DFT results

Formula, Symmetry, Functional, Result
TaNi3, Pmmn, r²SCAN, DOS at the Fermi level (SOC included) 0.58 per eV per atom; atomization energy per atom with SOC 5.64 eV/atom
tetragonal intermetallic Zr4Rh3Ir, I4/mmm, r²SCAN, DOS at the Fermi level (SOC included) 0.83 per eV per atom; atomization energy per atom with SOC 6.39 eV/atom
orthorhombic manganese hafnium telluride (MnHf8Te6), Pmmn, r2SCAN+rVV10, DOS at the Fermi level (SOC included) 0.46 per eV per atom
monoclinic cesium rubidium osmium chloride (CsRb2OsCl8), P2/m, r2SCAN+rVV10, DOS at the Fermi level (SOC included) 0.65 per eV per atom
orthorhombic Ga3Ge2PtScY2, Amm2, r²SCAN, DOS at the Fermi level (SOC included) 0.46 per eV per atom
monoclinic silver copper neptunium oxide (Ag2CuNpO6), C2/m, r2SCAN+U, DOS at the Fermi level (SOC included) 0.30 per eV per atom
orthorhombic intermetallic LaPtCu2Ga2, Cmmm, r²SCAN, DOS at the Fermi level (SOC included) 0.54 per eV per atom
monoclinic intermetallic Ti2Pt3Cu4, C2/m, r²SCAN, DOS at the Fermi level (SOC included) 0.36 per eV per atom; atomization energy per atom with SOC 5.01 eV/atom
rhombohedral scandium tantalum oxide (Sc6TaO12), R-3, r²SCAN, DOS at the Fermi level (SOC included) 0.43 per eV per atom; atomization energy per atom with SOC 7.03 eV/atom
tetragonal intermetallic HfIrAu, I4mm, r²SCAN, DOS at the Fermi level (SOC included) 0.44 per eV per atom
tetragonal intermetallic WPt9Al2, P4/mmm, r²SCAN, DOS at the Fermi level (SOC included) 0.46 per eV per atom; atomization energy per atom with SOC 5.63 eV/atom
Hg2SbP, R3m, r2SCAN+rVV10, DOS at the Fermi level (SOC included) 0.34 per eV per atom
Tl3Np2ZrS6, C2/m, r2SCAN+rVV10, DOS at the Fermi level (SOC included) 0.36 per eV per atom
rhombohedral nickel palladium platinum telluride (Ni2PdPtTe6), R3, r²SCAN, DOS at the Fermi level (SOC included) 0.46 per eV per atom
monoclinic intermetallic Mg16AuZn12, Cm, r²SCAN, DOS at the Fermi level (SOC included) 0.31 per eV per atom
monoclinic manganese vanadium telluride (MnVTe3), P2_1/m, r2SCAN+rVV10, DOS at the Fermi level (SOC included) 0.37 per eV per atom
orthorhombic calcium gold aluminum germanide (Ca2Au3Al4Ge2), Cmmm, r²SCAN, DOS at the Fermi level (SOC included) 0.29 per eV per atom
tetragonal intermetallic LaPt2Zn2, P4/mmm, r²SCAN, DOS at the Fermi level (SOC included) 0.46 per eV per atom; atomization energy per atom with SOC 4.29 eV/atom
tetragonal intermetallic Ba2AuIn, P4/mmm, r²SCAN, DOS at the Fermi level (SOC included) 0.58 per eV per atom
monoclinic iron platinum antimonide (FePt3Sb8), P2/m, r²SCAN, DOS at the Fermi level (SOC included) 0.20 per eV per atom
trigonal calcium scandium iridium oxide (CaScIrO6), P-31c, r²SCAN, DOS at the Fermi level (SOC included) 0.47 per eV per atom; atomization energy per atom with SOC 5.37 eV/atom
YAuAl3, Pnma, r²SCAN, DOS at the Fermi level (SOC included) 0.28 per eV per atom
CaCo4Sn12, Im-3, r²SCAN, DOS at the Fermi level (SOC included) 0.54 per eV per atom
tetragonal BiSi2Zr5, I4/mcm, r²SCAN, DOS at the Fermi level (SOC included) 0.77 per eV per atom
tetragonal Pd7Sb2Te2Zn, I4/mmm, r²SCAN, DOS at the Fermi level (SOC included) 0.38 per eV per atom
tetragonal intermetallic Ba4Mg3Au, P4/mmm, r²SCAN, DOS at the Fermi level (SOC included) 0.94 per eV per atom
triclinic intermetallic NiRu4Ir7, P-1, r²SCAN, DOS at the Fermi level (SOC included) 0.97 per eV per atom; atomization energy per atom with SOC 6.16 eV/atom
orthorhombic intermetallic Ca3PdPt2, Cmmm, r²SCAN, DOS at the Fermi level (SOC included) 0.29 per eV per atom
cubic intermetallic Ta2NbIr, Fm-3m, r²SCAN, DOS at the Fermi level (SOC included) 0.22 per eV per atom; atomization energy per atom with SOC 7.41 eV/atom
TiW8, I4/mmm, r²SCAN, DOS at the Fermi level (SOC included) 0.30 per eV per atom; atomization energy per atom with SOC 7.32 eV/atom
Y2Ni3PtIn2, P3m1, r²SCAN, DOS at the Fermi level (SOC included) 0.67 per eV per atom
La2PtGe, P21/m, r²SCAN, DOS at the Fermi level (SOC included) 0.31 per eV per atom